DFT results

## GaY8Ge3Te4 [R-3m, rhombohedral]
BEEF-vdW results
DOS within ~0.4 eV of EF: 0.443 states/eV per atom

## In2ZnPdPt2Hf3 [Cm, monoclinic], neutral Zn antisite on the Hf site (Zn_Hf) (13-fold site), pure-element reservoirs, 27-atom supercell
DFT-HSE06 results
remark: doubtful: it includes the strain energy of another functional's geometry
formation energy E_f: 1.70 eV

## SrHg3 [P63/mmc]
optB88-vdW results
DOS within ~0.4 eV of EF: 0.473 states/eV per atom

## Hg3ZnS4 [Cm]
DFT-HSE06 results
me*: 0.09 m0

## SnRaNa2Se4 [I-42m, tetragonal]
DFT-PBEsol results
C44: 10.54 GPa
highest zone-center phonon frequency of the computed cell: 228.5 cm^-1
polycrystalline Poisson's ratio ν (Hill average): 0.338
aggregate compressional wave velocity VP: 2.905 km s⁻¹
isotropic aggregate VS: 1.438 km s⁻¹
ΘD (elastic): 154.4 K

## Sn4S4Se3Te [Pm, monoclinic], neutral S monovacancy (V_S) (site 4 of 4), 24-site supercell
DFT-r2SCAN results
DOS within ~0.4 eV of EF: 0.089 states/eV per atom

## InSb5Se4Te5 [Cm, monoclinic], isolated sheet, number of layers: 1
r²SCAN+D3(BJ) results
⟨dNN⟩: 2.871 angstrom
height difference Δz between the highest and lowest atoms: 7.386 angstrom
unit-cell parameter a: 4.140 angstrom
b-axis lattice constant: 21.52 angstrom

## Co3PdSiGe3 [Cm, monoclinic], (0 1 0) slab, 8.9 Å slab
WC results
DOS within ~0.2 eV of EF: 0.646 states/eV per atom

## GaZnTiHf [I-4m2, tetragonal], neutral Hf monovacancy (V_Hf), 32-site supercell
WC results
DOS within ~0.4 eV of EF: 0.800 states/eV per atom

## ZnAgHf [I4mm, tetragonal]
mBEEF results
remark: doubtful: it includes the strain energy of another functional's geometry
formation enthalpy: -0.09 eV/atom

## Zn11Eu [I41/amd, tetragonal], Li-for-Zn substitution (Li_Zn) (site 1 of 3), 1/22 substitution
DFT-PBEsol results
DOS within ~0.4 eV of EF: 0.731 states/eV per atom
spin polarization near EF: 71.45 %
total magnetization of the cell: 13.84 μ_B
maximum local spin moment: 6.773 μ_B

## Zr3SiO [Cmcm, orthorhombic]
DFT-HSE06 results
theoretical band gap: 0.00 eV

## Mo2VSe6 [Cm], sheet, 1 layer
DFT-HSE06 results
conduction band minimum below the vacuum level: 5.06 eV

## Zn2Hg2CdTe5 [R3m, rhombohedral], (0 1 0) slab, 8.9 Å slab
DFT-PBEsol results
IP: 5.11 eV

## CsICl6 [R-3m], (11-20) surface, 10.0 Å film
mBEEF results
remark: doubtful: it includes the strain energy of another functional's geometry
surface energy γ: 0.06 J/m²

## Zn2CdTe3 [Imm2, orthorhombic]
DFT-PBEsol results
formation enthalpy: -0.39 eV/atom